Simulation summary

- F⁻-mediated splitting of YCl2(H2O)-OY(OH)2(H2O) (Y2O3 model cluster) at its Y–O bond under aqueous conditions, alternative path (not the lowest found) with the incoming ligand adding to the metal first, 3 extra explicit waters, 1 M etchant: r2SCAN-D4/SMD//B3LYP-D4 (remark: this method missed its lab check; the metal has fewer neighbors than in many solids, so may react far more easily than its film; the metal may hold too few waters; ωB97M-V's barriers on metals are below measured ones; forms with a further bridge, which can be much lower, were left out) Gibbs free energy barrier at 25 °C (largest rise from the reactants or any preceding minimum) 47.5 kJ/mol
- aqueous cleavage of the Si-O bond of Si(CH3)3-OSiH3 (a cluster model of a low-k organosilicate) by NH2OH (by its O), extra explicit waters: 3, etchant: 1 M, mechanism: associative: ωB97M-V/SMD//B3LYP-D4 (remark: this method missed its lab check) Gibbs free energy barrier at 25 °C (largest rise from the reactants or any preceding minimum) 109.8 kJ/mol, decadic logarithm of the Eyring–Polanyi rate per bond in s⁻¹ at 25 °C with etchant at 1 mol dm⁻³ -6.4, base-10 logarithm of the second-order rate constant per bond in L/(mol·s) from the Eyring equation at 25 °C and infinite dilution -6.4